Crystal & Space group & Method & E$_{em}$(Mn²⁺) from r²SCAN+U [eV] \\
\hline
Li$_{2}$BaMg(PO$_{4}$)$_{2}$ & P$\bar{3}$ & r2SCAN+U, scaled to measurement & 2.06 \\